DFT results

We ran transition-state theory on optB88-vdW//r2SCAN+rVV10 on tricarbonyl(trimethylenemethane)ruthenium adsorbed on a full inhibitor layer of butylphosphonic acid (bound by BuPO3H2 + OH* → PC4H10O3* + H2O; 4.5 per nm²) on hydroxylated monoclinic ZrO2(-111), with 4.5 bridging OH per nm² (1.33 nm² cell) (remark: not checked against measurements; the reference layer relaxed to a lower form; with estimated vibrations) and found that its activation energy of non-dissociative desorption at 250 °C (Arrhenius) is 0.68 eV, its decadic logarithm of the molecular desorption rate constant in s⁻¹ at 150 °C is 9.4, its decadic logarithm of the molecular desorption rate constant in s⁻¹ at 250 °C is 11.0 and its decadic logarithm of the molecular desorption rate constant in s⁻¹ at 350 °C is 12.0.

When the elementary step SiH2Cl* + * → SiH2* + Cl* on Ir(111) is calculated with r2SCAN+rVV10//rev-vdW-DF2 (remark: the same calculation in rev-vdW-DF2 missed its lab check; further bonds break past the saddle), the ETS − EIS, with the adsorbed reactant as initial state is 0.35 eV.

When the gas-phase silylation PtCl2(CO)2 + SiH2Cl2 → Pt(SiHCl2)Cl(CO)2 + HCl is calculated with ωB97M-V//ωB97X-D3(BJ) (remark: not checked against measurements; a lower saddle may exist), the 298 K enthalpy of the transition structure for elementary step 2 of 2 on the singlet PES relative to infinitely separated reactants is 96.1 kJ mol⁻¹.

When an O vacancy near the interface of amorphous Al2O3 on amorphous SiO2 (1.2 Å into the amorphous Al2O3 from interface 1, total charge +2, reaction: H in the O vacancy + H on a nearby anion → the vacancy + H2) is calculated with HISS (remark: one path at one site in one model; more than one step, with one saddle converged; not checked against measurements), the activation energy of the reverse reaction is 0.53 eV.

We ran r2SCAN+rVV10 on a C atom (in C5HF6O2; bonded to 3 F and C; C-F 1.32 to 1.38 Å, C-C 1.53 Å) of reacted hexafluoroacetylacetone (enol) (split into C5HF6O2 (on Hf) and H (on O)) on bare monoclinic HfO2(-111) (coverage 0.76 per nm²) (remark: other products may be lower) and found that its Δz above the uppermost heavy atom of the adsorbate-free surface is 2.2 Å.

When the reaction C3H9Si* + H2 → C3H10Si + H* at a full inhibitor layer of (dimethylamino)trimethylsilane (bound by SiMe3(NMe2) → SiC3H9* + C2H6N*; 1.3 per nm²) on bare C54 TiSi2(001) surface (1.57 nm² cell) is calculated with optB88-vdW//r2SCAN+rVV10 (remark: r2SCAN+rVV10 missed its lab check on layers' densities and losses; the slab has a lower form), the ΔE_rxn (separated reactants → separated products) is 0.60 eV.

When the gas-phase reaction Y(NHtBu)3 → Y(NH2)(NHtBu)2 + Me2C=CH2 is calculated with ωB97M-V//PBE0-D3(BJ) (remark: not checked against measurements), the 298 K reaction enthalpy is 63.8 kJ mol⁻¹, the Gibbs energy change on reaction at 298 K and 1 bar is 3 kJ mol⁻¹, the Gibbs energy change on reaction at 500 K and 1 bar is -41 kJ mol⁻¹ and the Gibbs energy change on reaction at 700 K and 1 bar is -85 kJ mol⁻¹.

We ran optB88-vdW//rev-vdW-DF2 on the reaction Mo((CH3)3CN)2Cl2* → Mo(CH3C(CH2)(CH3)N)((CH3)3CN)Cl2* + H* on Mo(110) (remark: this method puts whole depositions too far uphill) and found that its energy of reaction with all species adsorbed separately is -0.55 eV.